[harmonic transition-state theory on rev-vdW-DF2] Al(CH₃)₂Cl_ad → Al(CH₃)Cl_ad + CH₃_ad on Br-precovered Al₃Ta(110) (Al-term., 7.2 Br_ad/nm²), slab cell with a surface area of 1.4 nm² (remark: this method missed its lab check on clean surfaces' barriers; the surface itself rearranges; the layer rearranges into a lower form than its reference; the barrier may be far too high, as the path may not begin at the reactant's lowest pose; counts from the reactant's rearranged layer; the top may be too high, as its layer is in a higher form than the reactant's; may include a further rebuilding of the surface; may be too fast, as any rise to the separated fragments isn't counted): log10 of the forward rate constant in s⁻¹ (200 °C) = -1.9, log10 of the forward rate constant in s⁻¹ (300 °C) = 0.6, log10 of the forward rate constant in s⁻¹ (400 °C) = 2.3
[harmonic transition-state theory on RPBE//rev-vdW-DF2] reaction AlH3(N(CH3)3)* → AlH3* + N(CH3)3* on Al-terminated θ-CuAl2(001) precovered with 2.2 Me-amd per nm², 1.83 nm² cell, Me-amd: N,N'-dimethylacetamidinate (remark: the layer has a lower arrangement that the search missed; the layer rearranges into a higher form than its reference, and a lower one may exist; no saddle, and the path may rise further; may be too fast, as any rise to the separated fragments isn't counted; the reactant is unbound in this method, so this means little): log10 of the forward rate constant in s⁻¹ (200 °C) = 3.7, log10 of the forward rate constant in s⁻¹ (300 °C) = 5.3, log10 of the forward rate constant in s⁻¹ (400 °C) = 6.4
[harmonic transition-state theory on optB88-vdW//rev-vdW-DF2] surface decomposition of SiHI₂* to SiHI* + I* on the Si termination of Mo₅Si₃(110) (remark: the same calculation in rev-vdW-DF2 missed its lab check on barriers): log10 of the forward rate constant in s⁻¹ (200 °C) = 7.5, log10 of the forward rate constant in s⁻¹ (300 °C) = 8.4, log10 of the forward rate constant in s⁻¹ (400 °C) = 9.0, log10 of the backward rate constant in s⁻¹ (300 °C, per site at unit coverages) = 3.1
[harmonic transition-state theory on rev-vdW-DF2] dissociation of adsorbed Al(CH₃)₃Cl into Al(CH₃)₃* and Cl* on Al-terminated ZrAl₃(110) (D0₂₃ structure) (remark: this method missed its lab check on barriers): log10 of the forward rate constant in s⁻¹ (200 °C) = 8.4, log10 of the forward rate constant in s⁻¹ (300 °C) = 9.4, log10 of the forward rate constant in s⁻¹ (400 °C) = 10.1, log10 of the backward rate constant in s⁻¹ (300 °C, per site at unit coverages) = 4.4
[harmonic transition-state theory on rev-vdW-DF2] Co(CO)* → Co* + CO* on the Si-terminated (111) surface of CoSi₂ (remark: this method missed its lab check on barriers; the barrier may be too low, as DFT didn't follow the whole path): log10 of the forward rate constant in s⁻¹ (200 °C) = -4.2, log10 of the forward rate constant in s⁻¹ (300 °C) = -1.3, log10 of the forward rate constant in s⁻¹ (400 °C) = 0.8, log10 of the backward rate constant in s⁻¹ (300 °C, per site at unit coverages) = 3.4
[harmonic transition-state theory on RPBE//rev-vdW-DF2] dissociation of adsorbed AlH(CH₃)₂ into adsorbed AlH(CH₃) and CH₃ on the Al-terminated RuAl(100) surface precovered with 14.9 aluminum atoms per nm², slab cell with a surface area of 1.07 nm² (remark: the barrier may be too high, as the path starts above the reactants' lowest state; the layer is metastable; further bonds break past the saddle): log10 of the forward rate constant in s⁻¹ (200 °C) = 4.6, log10 of the forward rate constant in s⁻¹ (300 °C) = 5.9, log10 of the forward rate constant in s⁻¹ (400 °C) = 6.8, log10 of the backward rate constant in s⁻¹ (300 °C, per site at unit coverages) = 6.3, log10 of the reaction probability per collision from the gas (300 °C) = -3.5
[harmonic transition-state theory on rev-vdW-DF2] surface reaction Rh(CH₂CHCH₂)(CO)₂(ads) + O(ads) → Rh(CH₂CHCH₂)(CO)(ads) + CO₂(ads) on Rh(111) bearing 7.9 preadsorbed O per nm², slab cell with a surface area of 1.01 nm² (remark: this method missed its lab check on clean surfaces' barriers; the layer rearranges into a higher form than its reference, and a lower one may exist; the search may have missed a lower arrangement of the layer; may be too fast, as any rise to the separated fragments isn't counted): log10 of the forward rate constant in s⁻¹ (200 °C, per site at unit coverages) = -0.9, log10 of the forward rate constant in s⁻¹ (300 °C, per site at unit coverages) = 1.6, log10 of the forward rate constant in s⁻¹ (400 °C, per site at unit coverages) = 3.3
[harmonic transition-state theory on RPBE//rev-vdW-DF2] reaction Ni(iPr-amd)2* → Ni(CH3CH(CH3)NC(CH2)NCH(CH3)CH3)(iPr-amd)* + H* on Ni/Si-terminated NiSi(111) precovered with 2.6 H per nm², 1.54 nm² cell, iPr-amd: N,N'-diisopropylacetamidinate (remark: the layer rearranges into a higher form than its reference, and a lower one may exist; the barrier may be far too high, as the path may not begin at the reactant's lowest pose; may be too fast, as any rise to the separated fragments isn't counted): log10 of the forward rate constant in s⁻¹ (200 °C) = -4.6, log10 of the forward rate constant in s⁻¹ (300 °C) = -1.6, log10 of the forward rate constant in s⁻¹ (400 °C) = 0.6
[harmonic transition-state theory on optB88-vdW//rev-vdW-DF2] surface decomposition of SiI₃OCH₃* to SiI₂OCH₃* + I* on the Si termination of NbSi₂(10-12) (remark: the same calculation in rev-vdW-DF2 missed its lab check on barriers; further bonds break past the saddle): log10 of the forward rate constant in s⁻¹ (200 °C) = 12.2, log10 of the forward rate constant in s⁻¹ (300 °C) = 12.3, log10 of the forward rate constant in s⁻¹ (400 °C) = 12.5, log10 of the backward rate constant in s⁻¹ (300 °C, per site at unit coverages) = -1.6, log10 of the reaction probability per collision from the gas (300 °C) = 0.0
[harmonic transition-state theory on rev-vdW-DF2] breakup of surface-bound CH₃OH into adsorbed CH₃ and OH fragments on the (110) face of molybdenum already carrying 4.5 N(CH₃)₂ per square nanometer, slab cell with a surface area of 1.12 nm² (remark: this method missed its lab check on clean surfaces' barriers; the layer rearranges into a higher form than its reference, and a lower one may exist; only an estimate, as no saddle converged): log10 of the forward rate constant in s⁻¹ (200 °C) = 4.8, log10 of the forward rate constant in s⁻¹ (300 °C) = 6.3, log10 of the forward rate constant in s⁻¹ (400 °C) = 7.3, log10 of the backward rate constant in s⁻¹ (300 °C, per site at unit coverages) = -7.2, log10 of the reaction probability per collision from the gas (300 °C, if the layer doesn't block it) = -7.1
[harmonic transition-state theory on RPBE//rev-vdW-DF2] reaction Al(CH3)* → Al* + CH3* on Al-terminated Al3Ti(110) precovered with 5.7 Al(CH3) per nm², slab cell with a surface area of 1.4 nm² (remark: the layer has a lower arrangement that the search missed; the barrier may be too high, as the path starts above the reactants' lowest state; the saddle has no imaginary mode on a rigid slab; the search may have missed a lower arrangement of the layer): log10 of the forward rate constant in s⁻¹ (200 °C) = 5.1, log10 of the forward rate constant in s⁻¹ (300 °C) = 6.3, log10 of the forward rate constant in s⁻¹ (400 °C) = 7.2
[harmonic transition-state theory on rev-vdW-DF2] reaction Si2H6* → 2 SiH3* on Si-terminated PtSi(011) (axes b < a < c) precovered with 5.1 F per nm², slab cell with a surface area of 1.58 nm² (remark: this method missed its lab check on clean surfaces' barriers; it may split as it lands; only an estimate, as no saddle converged): log10 of the forward rate constant in s⁻¹ (200 °C) = -7.8, log10 of the forward rate constant in s⁻¹ (300 °C) = -4.2, log10 of the forward rate constant in s⁻¹ (400 °C) = -1.7
[harmonic transition-state theory on optB88-vdW//rev-vdW-DF2] reaction Ir(CH2CHCHCH2)(Cp)* → Ir(cyclo[CCHCHCHCH])(CH2CHCHCH2)* + H* on Ir(100) (remark: the same calculation in rev-vdW-DF2 missed its lab check on barriers): log10 of the forward rate constant in s⁻¹ (200 °C) = 7.4, log10 of the forward rate constant in s⁻¹ (300 °C) = 8.4, log10 of the forward rate constant in s⁻¹ (400 °C) = 9.1, log10 of the reaction probability per collision from the gas (300 °C) = 0.0
[harmonic transition-state theory on RPBE//rev-vdW-DF2] N loss from adsorbed MoNBr₃ to give MoBr₃* and N* on β-Mo₂N(001) with Mo/N termination (remark: the barrier may be far too high, as the path may not begin at the reactant's lowest pose; a reactant or product has no intact minimum; further bonds break past the saddle): log10 of the forward rate constant in s⁻¹ (200 °C) = -4.2, log10 of the forward rate constant in s⁻¹ (300 °C) = -1.2, log10 of the forward rate constant in s⁻¹ (400 °C) = 0.9
[harmonic transition-state theory on rev-vdW-DF2] F loss from MoF₅* to give MoF₄* and F* on the Si-terminated (110) facet of Mo₃Si already carrying 14.8 H adatoms per nm², slab cell with a surface area of 1.35 nm² (remark: this method missed its lab check on clean surfaces' barriers; the layer rearranges into a higher form than its reference, and a lower one may exist; it may split as it lands; may be too fast, as any rise to the separated fragments isn't counted; further bonds break past the saddle): log10 of the forward rate constant in s⁻¹ (200 °C) = 8.9, log10 of the forward rate constant in s⁻¹ (300 °C) = 9.7, log10 of the forward rate constant in s⁻¹ (400 °C) = 10.2
[harmonic transition-state theory on optB88-vdW//rev-vdW-DF2] reaction Ru(hfac)2(CO)2* → Ru(hfac)2(CO)* + CO* on Ru(0001) precovered with 5.0 O per nm², 1.59 nm² cell, hfac: hexafluoroacetylacetonate (remark: the same calculation in rev-vdW-DF2 missed its lab check on clean surfaces' barriers; may be too fast, as any rise to the separated fragments isn't counted): log10 of the forward rate constant in s⁻¹ (200 °C) = 11.5, log10 of the forward rate constant in s⁻¹ (300 °C) = 11.7, log10 of the forward rate constant in s⁻¹ (400 °C) = 11.9
[harmonic transition-state theory on rev-vdW-DF2] the reaction Sc(Me-amd)Cp2* → ScCp2* + Me-amd* on Al/Sc-terminated Al3Sc(111) precovered with 6.9 CH3 per nm², 2.03 nm² cell, Me-amd: N,N'-dimethylacetamidinate (remark: this method missed its lab check on clean surfaces' barriers; the layer rearranges into a higher form than its reference, and a lower one may exist; DFT didn't follow the whole path; may be too fast, as any rise to the separated fragments isn't counted): log10 of the forward rate constant in s⁻¹ (200 °C) = -18.2, log10 of the forward rate constant in s⁻¹ (300 °C) = -13.2, log10 of the forward rate constant in s⁻¹ (400 °C) = -9.7, log10 of the reaction probability per collision from the gas (300 °C, if the layer doesn't block it) = -26.7
[harmonic transition-state theory on RPBE//rev-vdW-DF2] bond scission of adsorbed CH₃C(CH₃)NCH that gives CH₃C(CH₃)N* and CH* on the Al-terminated (100) surface of NiAl (remark: a structure isn't fully relaxed): log10 of the forward rate constant in s⁻¹ (200 °C) = 4.1, log10 of the forward rate constant in s⁻¹ (300 °C) = 5.9, log10 of the forward rate constant in s⁻¹ (400 °C) = 7.1, log10 of the backward rate constant in s⁻¹ (300 °C, per site at unit coverages) = -5.5
[harmonic transition-state theory on r2SCAN+rVV10//rev-vdW-DF2] Al(CH₃)₂_ads + WCl₆_ads → Al(CH₃)₂Cl_ads + WCl₅_ads over W(110) (remark: the same calculation in rev-vdW-DF2 missed its lab check on barriers; no saddle was found on the path; further bonds break past the saddle): log10 of the forward rate constant in s⁻¹ (200 °C, per site at unit coverages) = 10.9, log10 of the forward rate constant in s⁻¹ (300 °C, per site at unit coverages) = 11.2, log10 of the forward rate constant in s⁻¹ (400 °C, per site at unit coverages) = 11.4, log10 of the backward rate constant in s⁻¹ (300 °C, per site at unit coverages) = -20.2
[harmonic transition-state theory on optB88-vdW//rev-vdW-DF2] the reaction Hf(CH3O)(MeCp)2(NH)* → Hf(CH3OH)(MeCp)2N* on Hf/N-terminated HfN(100) (remark: the same calculation in rev-vdW-DF2 missed its lab check on barriers): log10 of the forward rate constant in s⁻¹ (200 °C) = -14.2, log10 of the forward rate constant in s⁻¹ (300 °C) = -9.4, log10 of the forward rate constant in s⁻¹ (400 °C) = -6.1, log10 of the backward rate constant in s⁻¹ (300 °C) = 6.8
[harmonic transition-state theory on optB88-vdW//rev-vdW-DF2] surface reaction Al(CH₃)₂Cl(ads) → Al(CH₃)Cl(ads) + CH₃(ads) on Al/Rh-terminated RhAl(110) with preadsorbed Rh at a coverage of 15.8 nm⁻², slab cell with a surface area of 1.01 nm² (remark: the same calculation in rev-vdW-DF2 missed its lab check on clean surfaces' barriers; an adsorbed state may be short-lived; it may split as it lands; no saddle, as the path falls straight to the products; may be too fast, as any rise to the separated fragments isn't counted): log10 of the forward rate constant in s⁻¹ (200 °C) = 13.0, log10 of the forward rate constant in s⁻¹ (300 °C) = 12.9, log10 of the forward rate constant in s⁻¹ (400 °C) = 12.8
[harmonic transition-state theory on rev-vdW-DF2] reaction Co(acac)3* → Co(CH3C(O)CHC(CH2)O)(acac)2* + H* on Co/Si-terminated CoSi(100) precovered with 20.5 Co per nm², 1.56 nm² cell, acac: acetylacetonate (remark: this method missed its lab check on clean surfaces' barriers; may be too fast, as any rise to the separated fragments isn't counted): log10 of the forward rate constant in s⁻¹ (200 °C) = 12.8, log10 of the forward rate constant in s⁻¹ (300 °C) = 12.8, log10 of the forward rate constant in s⁻¹ (400 °C) = 12.9, log10 of the reaction probability per collision from the gas (300 °C) = 0.0
[harmonic transition-state theory on rev-vdW-DF2] the reaction CHCCH2O* → CHCCHO* + H* on Co(0001) (remark: this method missed its lab check on barriers): log10 of the forward rate constant in s⁻¹ (200 °C) = 8.2, log10 of the forward rate constant in s⁻¹ (300 °C) = 9.1, log10 of the forward rate constant in s⁻¹ (400 °C) = 9.7, log10 of the backward rate constant in s⁻¹ (300 °C, per site at unit coverages) = 6.5
[harmonic transition-state theory on rev-vdW-DF2] reaction HfCpCl3* → Hf(cyclo[CCHCHCHCH])Cl3* + H* on Si-terminated HfSi(210) (axes b < c < a) (remark: this method missed its lab check on barriers; the barrier may be too low, as DFT didn't follow the whole path): log10 of the forward rate constant in s⁻¹ (200 °C) = 4.8, log10 of the forward rate constant in s⁻¹ (300 °C) = 6.3, log10 of the forward rate constant in s⁻¹ (400 °C) = 7.3, log10 of the reaction probability per collision from the gas (300 °C) = 0.0
[harmonic transition-state theory on RPBE//rev-vdW-DF2] SiHBr₂* → SiHBr* + Br* on the Si-terminated tetragonal WSi₂(112) surface (remark: no saddle, as the path falls straight to the products): log10 of the forward rate constant in s⁻¹ (200 °C) = 8.6, log10 of the forward rate constant in s⁻¹ (300 °C) = 9.2, log10 of the forward rate constant in s⁻¹ (400 °C) = 9.6
[harmonic transition-state theory on r2SCAN+rVV10//rev-vdW-DF2] the reaction SiH3N(CH3)2* → SiH2N(CH3)2* + H* on Ru/Si-terminated CsCl-type RuSi(110) precovered with 4.1 N(CH3)2 per nm², 0.97 nm² cell (remark: the same calculation in rev-vdW-DF2 missed its lab check on clean surfaces' barriers; the surface itself rearranges; the layer rearranges into a higher form than its reference, and a lower one may exist; a pose with a barely broken bond is lower; an adsorbed state may be short-lived; an earlier saddle may be higher; may be too fast, as any rise to the separated fragments isn't counted): log10 of the forward rate constant in s⁻¹ (200 °C) = 10.7, log10 of the forward rate constant in s⁻¹ (300 °C) = 11.1, log10 of the forward rate constant in s⁻¹ (400 °C) = 11.3
[harmonic transition-state theory on RPBE//rev-vdW-DF2] the reaction SiCl3* → SiCl2* + Cl* on Si-terminated NiSi2(111) precovered with 7.8 O per nm², 1.15 nm² cell (remark: the surface itself rearranges; the layer rearranges into a lower form than its reference; the layer has a lower arrangement that the search missed; counts from the reactant's rearranged layer; the search may have missed a lower arrangement of the layer; may include a further rebuilding of the surface; may be too fast, as any rise to the separated fragments isn't counted): log10 of the forward rate constant in s⁻¹ (200 °C) = 10.0, log10 of the forward rate constant in s⁻¹ (300 °C) = 10.4, log10 of the forward rate constant in s⁻¹ (400 °C) = 10.7
[harmonic transition-state theory on r2SCAN+rVV10//rev-vdW-DF2] the reaction CH2NH2* → CH2NH* + H* on Pt(111) (remark: the same calculation in rev-vdW-DF2 missed its lab check on barriers): log10 of the forward rate constant in s⁻¹ (200 °C) = 0.9, log10 of the forward rate constant in s⁻¹ (300 °C) = 3.0, log10 of the forward rate constant in s⁻¹ (400 °C) = 4.5, log10 of the backward rate constant in s⁻¹ (300 °C, per site at unit coverages) = 4.0
[harmonic transition-state theory on rev-vdW-DF2] surface decomposition of AlH₃Cl* to AlH₂Cl* + H* on the Al termination of Ni₂Al₃(10-11) (remark: this method missed its lab check on barriers): log10 of the forward rate constant in s⁻¹ (200 °C) = 10.0, log10 of the forward rate constant in s⁻¹ (300 °C) = 10.7, log10 of the forward rate constant in s⁻¹ (400 °C) = 11.1, log10 of the backward rate constant in s⁻¹ (300 °C, per site at unit coverages) = 8.9
[harmonic transition-state theory on optB88-vdW//rev-vdW-DF2] SiF₃* → SiF₂* + F* elementary reaction on Si-terminated ZrSi₂ ((021) facet, axes c < a < b) (remark: the same calculation in rev-vdW-DF2 missed its lab check on barriers; the barrier may be too low, as DFT didn't follow the whole path): log10 of the forward rate constant in s⁻¹ (200 °C) = 1.9, log10 of the forward rate constant in s⁻¹ (300 °C) = 3.9, log10 of the forward rate constant in s⁻¹ (400 °C) = 5.2, log10 of the backward rate constant in s⁻¹ (300 °C, per site at unit coverages) = 4.8
[harmonic transition-state theory on optB88-vdW//rev-vdW-DF2] the reaction CH3CH2CH2CH* → CH3CH2CH2C* + H* on Si/Ti-terminated C54-TiSi2(131) (axes a < b < c) (remark: the same calculation in rev-vdW-DF2 missed its lab check on barriers): log10 of the forward rate constant in s⁻¹ (200 °C) = 5.5, log10 of the forward rate constant in s⁻¹ (300 °C) = 6.9, log10 of the forward rate constant in s⁻¹ (400 °C) = 7.8, log10 of the backward rate constant in s⁻¹ (300 °C, per site at unit coverages) = 8.0
[harmonic transition-state theory on RPBE//rev-vdW-DF2] the reaction Al(CH3)2(Cp)* → Al(CH3)(Cp)* + CH3* on Al/Cu-terminated η2-CuAl(001) (axes b < c < a): log10 of the forward rate constant in s⁻¹ (200 °C) = 12.5, log10 of the forward rate constant in s⁻¹ (300 °C) = 12.5, log10 of the forward rate constant in s⁻¹ (400 °C) = 12.5, log10 of the backward rate constant in s⁻¹ (300 °C, per site at unit coverages) = 11.9, log10 of the reaction probability per collision from the gas (300 °C) = -4.3